Simulation summary

Nd2Ir (Pnma), (001) surface; BEEF-vdW, on RPBE's structures; BEEF-vdW hydrogen adsorption energy E_ads: -0.49 eV; E_ads of CO (BEEF-vdW): -1.40 eV; BEEF-vdW adsorption energy difference E_ads(H) − E_ads(CO): 0.91 eV
HgAu2SnTe2Se2 (C2); HSE06+D3; ΔEf: -0.1 eV atom⁻¹
Sr2Ni9Sn (Cmmm); DFT (r2SCAN); ρ: 7.56 g/cm^3; E_hull (compound itself excluded from the hull): 143 meV/atom; cohesive energy (E_coh): 4.11 eV atom⁻¹; density of states at the Fermi energy: 0.76 per eV per atom
LaCuGa2 (Cmmm); DFT (r2SCAN); elastic shear modulus: 47 GPa; Young's modulus: 118 GPa
Y2GaTe (P6_3/mmc); DFT-PBEsol; bulk modulus B: 62 GPa
Cu2GeSe3 (Cc); DFT (r2SCAN); magnetization M: 0.0 μB/atom
LiRhO2 (Fd-3m); hybrid DFT (HSE06); computed band gap: 3.4 eV
Zn2GaO2N (Cmc2_1); DD-RSH-CAM with spin-orbit coupling; computed DD-RSH-CAM minimum direct gap minus fundamental gap: 0.00 eV
TaWN (P4/nmm), neutral V_Ta defect, at the Ta-rich extreme; DFT (r2SCAN); defect formation energy: 2.1 eV
CuAl7W12O48 (P1); PBE0; atomic volume: 16 Å³ per atom
TaReSi (Pnma), (101) slab; r2SCAN+rVV10; work function φ: 4.7 eV
Pr2Zn6Si3 (P-62m); DFT (r2SCAN) (remark: 4f levels left out); computed band gap: 0.0 eV
dolomite-type MgSn(BO3)2; DD-r2SCANH with spin-orbit coupling; DD-r²SCANH direct–fundamental gap difference Eg,dir − Eg: 0.09 eV
In3BiSe (P21/m); r2SCAN+rVV10; bulk modulus B: 28 GPa
inverse perovskite Pr3SnN; DFT (r2SCAN); formation energy E_f of the most favorable swap defect between two different elements: 4.43 eV
LuTiO3Br (C2/m); hybrid DFT (HSE06); computed band gap: 4.2 eV